{"formula": "(11-20) rhombohedral FePt2Ni2 surface", "sg": "No. 160", "case": "6.6 Å thick film", "xc": "EAM (force field)", "γ_surf [J m⁻²]": 2.50}
{"formula": "PtAg3", "sg": "I4/mmm", "case": "(100) surface, 8.1 Å film", "xc": "r²SCAN", "γ_surf [J m⁻²]": 1.24}
{"formula": "(11-20) rhombohedral Sn2Si7C surface", "sg": "No. 160", "case": "3.8 Å thick film", "xc": "SOGGA", "remark": "doubtful: it includes the strain energy of another functional's geometry", "γ_surf [J m⁻²]": 1.04}
{"formula": "(100) orthorhombic TiNb3Ga2 surface", "sg": "No. 65", "case": "10.7 Å thick film", "xc": "r²SCAN", "remark": "doubtful: it includes the strain energy of another functional's geometry", "γ_surf [J m⁻²]": 2.16}
{"formula": "(010) monoclinic Pd3Au4Cu surface", "sg": "No. 12", "case": "6.0 Å thick film", "xc": "r²SCAN+SOC", "remark": "doubtful: it includes the strain energy of another functional's geometry", "γ_surf [J m⁻²]": 1.45}
{"formula": "(110) tetragonal La2ZnIn surface", "sg": "No. 123", "case": "8.0 Å thick film", "xc": "r²SCAN", "γ_surf [J m⁻²]": 0.85}
{"formula": "(100) tetragonal Ba2LaRh surface", "sg": "No. 129", "case": "6.1 Å thick film", "xc": "r²SCAN", "γ_surf [J m⁻²]": 0.57}
{"formula": "(101) tetragonal Fe6Co2N surface", "sg": "No. 139", "case": "12.3 Å thick film", "xc": "PBEsol", "γ_surf [J m⁻²]": 2.75}
{"formula": "(100) tetragonal ScRhAu2 surface", "sg": "No. 139", "case": "7.8 Å thick film", "xc": "r²SCAN", "γ_surf [J m⁻²]": 1.71}
{"formula": "(001) tetragonal MgCuP surface", "sg": "No. 129", "case": "18.3 Å thick film", "xc": "HSE06", "γ_surf [J m⁻²]": 0.80}
{"formula": "TaNi5", "sg": "C2/m", "case": "(100) surface, 11.4 Å film", "xc": "optB88-vdW", "remark": "doubtful: it includes the strain energy of another functional's geometry", "γ_surf [J m⁻²]": 2.77}
{"formula": "(001) tetragonal K2HgSnSe4 surface", "sg": "No. 121", "case": "10.4 Å thick film", "xc": "vdW-DF-cx", "remark": "doubtful: it includes the strain energy of another functional's geometry", "γ_surf [J m⁻²]": 0.69}